First-principles data

| formula | space group | case | method | remark | specific surface energy [J m-2] |
|---|---|---|---|---|---|
| chalcopyrite CuBSe₂(110) surface | - | film 9.3 angstroms in thickness | DFT (PBEsol) | - | 0.3 |
| W2B3 | Imm2 | (010) surface, 12.3 Å film | r2SCAN+SOC | doubtful: it includes the strain energy of another functional's geometry | 3.5 |
| Nb₂Ru(001) surface | #139 | film 9.6 angstroms in thickness | optB88-vdW | doubtful: it includes the strain energy of another functional's geometry | 3.1 |
| Zr2NiCu | P21/m | (001) surface, 17.8 Å film | HSE06 hybrid DFT | doubtful: it includes the strain energy of another functional's geometry | 2.0 |
| zinc oxide (ZnO) | #62 | (100) surface plane, film 8.5 angstroms in thickness | MACE-MPA-0 (machine-learned potential) | - | 0.6 |
| ZrNiSi(001) surface | #139 | film 6.5 angstroms in thickness | SevenNet-l3i5 (machine-learned potential) | - | 1.8 |
| lanthanum fluoride selenide (LaSeF) | #194 | (11-20) surface plane, film 8.4 angstroms in thickness | DFT-LDA | doubtful: it includes the strain energy of another functional's geometry | 0.9 |
| Tl2HgSiTe4 | I-42m | (001) surface, 17.5 Å film | HSE06 hybrid DFT | doubtful: it includes the strain energy of another functional's geometry | 0.6 |
| NiBiO₄(110) surface | #109 | film 9.5 angstroms in thickness | HSE06 hybrid DFT | doubtful: it includes the strain energy of another functional's geometry | 0.8 |
| magnesium sulfate (MgSO₄) | #141 | (110) surface plane, film 11.6 angstroms in thickness | SevenNet-0+D3(BJ) (machine-learned potential) | - | 0.7 |
| ordered Sr₀.₅Ca₀.₅Si₂(11-20) surface | #164 | film 5.9 angstroms in thickness | BEEF-vdW | doubtful: it includes the strain energy of another functional's geometry | 0.8 |
| Ag₄Zn₂Ga₅(110) surface | #12 | film 8.7 angstroms in thickness | MS-PBEl | doubtful: it includes the strain energy of another functional's geometry | 0.6 |
| YbAuIn(10-10) surface | #189 | film 20.2 angstroms in thickness | r2SCAN meta-GGA | - | 1.1 |
| PbAl₂ZrO₆(10-10) surface | #164 | film 6.0 angstroms in thickness | HSE06 hybrid DFT | - | 0.2 |
| SrPtCuAl5 | Imm2 | (010) surface, 14.6 Å film | DFT (PBEsol) | - | 1.3 |
| LaGa₄Al(110) surface | #63 | film 8.6 angstroms in thickness | r2SCAN+SOC | doubtful: it includes the strain energy of another functional's geometry | 0.6 |